* Mg2Ta2O7 (P-1): HSE06 lattice constant a 5.103 Å, lattice constant b 5.265 Å, lattice constant c 5.430 Å, density 6.256 g/cm³, mean distance to the nearest neighbour 1.920 Å, shortest distance between two atoms 1.866 Å
* iron distannide (#69): r2SCAN lattice constant a 5.323 Å, lattice constant b 9.293 Å, lattice constant c 9.332 Å
* cubic boron nitride, point defect As_B, 1 in 27: r2SCAN lattice constant a 3.667 Å, mean distance from the doped site to its 4 nearest neighbours 1.909 Å, change in volume per atom 4.862 %
* RbLiCl2 (P4/nmm), Br substituting for Cl (4-fold site), 3.12% Br: HSE06 lattice constant a 4.799 Å, lattice constant c 9.274 Å, mean distance from the doped site to its 4 nearest neighbours 2.632 Å, change in volume per atom 0.710 %
* HgCd3S2Te2 (#156): HSE06 lattice constant a 4.401 Å, lattice constant c 14.43 Å, density 5.880 g/cm³, mean distance to the nearest neighbour 2.629 Å, shortest distance between two atoms 2.545 Å
* VTi3N4 (#65): r2SCAN lattice constant a 5.938 Å, lattice constant b 8.415 Å, lattice constant c 2.979 Å, density 5.591 g/cm³, mean distance to the nearest neighbour 2.101 Å, mean distance from V to its 6 nearest neighbours 2.101 Å
* Pt6AuCu5 (Immm): r2SCAN lattice constant a 3.906 Å, lattice constant b 7.360 Å, lattice constant c 11.68 Å, density 16.67 g/cm³, mean distance to the nearest neighbour 2.625 Å, shortest distance between two atoms 2.586 Å
* Pt3Co2La (#65): r2SCAN lattice constant a 5.016 Å, lattice constant b 9.735 Å, lattice constant c 4.274 Å, density 13.40 g/cm³, mean distance to the nearest neighbour 2.659 Å, mean distance from Co to its 8 nearest neighbours 2.592 Å
* Nb5SnGe2 (Fmmm), V substituting for Nb (site 2 of 3), 1 in 20: r2SCAN lattice constant a 9.616 Å, lattice constant b 9.632 Å, lattice constant c 12.12 Å, mean distance from the doped site to its 11 nearest neighbours 2.950 Å, change in volume per atom -0.707 %
* copper(I) gallium oxide (#33), point defect S_O (site 2 of 2), 1 in 16: r2SCAN lattice constant a 5.447 Å, lattice constant b 6.587 Å, lattice constant c 5.429 Å, mean distance from the doped site to its 3 nearest neighbours 2.200 Å, change in volume per atom 3.428 %
* SnCuHf (#186), point defect Ti_Hf, 1 in 12: r2SCAN lattice constant a 4.438 Å, lattice constant c 6.416 Å, mean distance from the doped site to its 14 nearest neighbours 3.045 Å, change in volume per atom -0.602 %
* AuLaPH (#156): r2SCAN lattice constant a 4.242 Å, lattice constant c 4.562 Å, density 8.591 g/cm³, mean distance to the nearest neighbour 2.150 Å, mean distance from P to its 3 nearest neighbours 2.515 Å
* CuPS3 (#136), point defect Pt_Cu, 25% Pt: r2SCAN lattice constant a 5.330 Å, lattice constant c 14.98 Å, mean distance from the doped site to its 4 nearest neighbours 2.356 Å, change in volume per atom 0.964 %
* Rh5NbSi (#123): r2SCAN lattice constant a 3.919 Å, lattice constant c 6.590 Å
* HgNiF6 (#148): r2SCAN lattice constant a 4.985 Å, lattice constant c 13.98 Å
* Bi2Hf4SbAs (#164): r2SCAN lattice constant a 4.027 Å, lattice constant c 13.46 Å
* Sc2TeSe (#160), point defect I_Te, 1 in 7: r2SCAN lattice constant a 3.900 Å, lattice constant c 20.74 Å, mean distance from the doped site to its 6 nearest neighbours 3.069 Å, change in volume per atom 0.421 %
* PdCs2Te2 (#71): r2SCAN lattice constant a 4.095 Å, lattice constant b 8.433 Å, lattice constant c 11.31 Å, density 5.336 g/cm³, mean distance to the nearest neighbour 3.145 Å, shortest distance between two atoms 2.678 Å
* monoclinic zinc tungsten oxide, point defect Ga_W, 12.5% Ga: r2SCAN lattice constant a 4.654 Å, lattice constant b 5.731 Å, lattice constant c 4.936 Å, mean distance from the doped site to its 6 nearest neighbours 1.978 Å, change in volume per atom 0.132 %
* Pb6MgS7 (#2), point defect Sb_S (site 4 of 4), 1 in 14: r2SCAN lattice constant a 5.944 Å, lattice constant b 7.229 Å, lattice constant c 9.358 Å, mean distance from the doped site to its 6 nearest neighbours 3.022 Å, change in volume per atom 1.388 %
* CuLi5O4 (#12): HSE06 lattice constant a 4.612 Å, lattice constant b 9.163 Å, lattice constant c 4.597 Å, density 2.871 g/cm³, mean distance to the nearest neighbour 1.888 Å, mean distance from Cu to its 4 nearest neighbours 1.846 Å
* MgSiO3 post-perovskite (Cmcm), Bi substituting for Si, 8.33% Bi: r2SCAN lattice constant a 2.742 Å, lattice constant b 9.211 Å, lattice constant c 6.766 Å, mean distance from the doped site to its 6 nearest neighbours 2.140 Å, change in volume per atom 5.164 %
* RhTiP (#189): PBEsol lattice constant a 6.217 Å, lattice constant c 3.625 Å, density 7.461 g/cm³, mean distance to the nearest neighbour 2.419 Å, shortest distance between two atoms 2.340 Å
* MnCoSn4 (C2/m), Rh substituting for Co, 1 in 4: r2SCAN (remark: doubtful) lattice constant a 9.199 Å, lattice constant b 11.58 Å, lattice constant c 6.514 Å, mean distance from the doped site to its 10 nearest neighbours 2.837 Å, change in volume per atom 1.230 %